Compound & Case & Method & Remark & Result \\
\hline
non-crystalline Ga-Zn oxide of metal composition Ga:Zn = 5:1 & Ga atom (bonded to 4 O at 1.83 to 1.87 Å) (the highest in coupling of 3 such), defect-free, quenched sample 4 & LAK on r2SCAN geometries & such values missed their lab check; a learned potential made the glass & quadrupole coupling C_Q of ⁷¹Ga 14.5 MHz \\
a-Ga₂O₃ & Ga atom (with a share of the trapped electrons; neighbours O at 1.85, 1.87 and 1.90 Å; nearest metal Ga at 2.44 Å; 3.36 Å from the defect) at interstitial H (charge -1; as a hydroxyl; nearest metals Ga at 2.4 Å, Ga at 2.6 Å, Ga at 3.0 Å, Ga at 3.4 Å and Ga at 3.4 Å) & HSE06 on r2SCAN geometries & such values missed their lab check; a learned potential made the glass; metals trap two of the electrons; includes a lasting rearrangement of the glass & quadrupole coupling C_Q of ⁷¹Ga -24.0 MHz; field-gradient asymmetry η 0.64 \\
non-crystalline Ga-Zn oxide of metal composition Ga:Zn = 2:1 & Ga atom (bonded to 4 O; 3.88 Å from the defect) at an O vacancy (charge +2; the missing O was bonded to 2 Ga and 1 Zn; nearest metals Zn at 1.7 Å, Ga at 2.2 Å, Ga at 2.6 Å, Ga at 3.1 Å and Zn at 3.1 Å) & LAK on r2SCAN geometries & such values missed their lab check; a learned potential made the glass; includes a lasting rearrangement of the glass & quadrupole coupling C_Q of ⁷¹Ga -5.0 MHz \\
amorphous phase of In-Ga-Zn-O with 1:4:1 cation stoichiometry & Ga atom (bonded to 4 O; 3.80 Å from the defect) at an O vacancy (charge +2; the missing O was bonded to 1 In, 1 Ga and 1 Zn; nearest metals Zn at 2.2 Å, In at 2.4 Å, Ga at 2.7 Å, Ga at 3.2 Å and Ga at 3.8 Å) & HSE06 on r2SCAN geometries & such values missed their lab check; a learned potential made the glass & quadrupole coupling C_Q of ⁷¹Ga 12.3 MHz \\